Compound & Space group & Functional & Calculated E$_g$^dir − E$_g$ (DD-RSH-CAM) [eV] \\
\hline
P3NSe3 & R3 & DD-RSH-CAM with spin-orbit coupling & 0.24 \\
LiTl2GaF6 & Fm-3m & DD-RSH-CAM with spin-orbit coupling & 0.00 \\
Pb2IBr2Cl & Pmc21 & DD-RSH-CAM with spin-orbit coupling & 0.11 \\
Bi$_2$OS$_2$ & P4/nmm, no. 129 & DD-RSH-CAM with spin-orbit coupling & 0.00 \\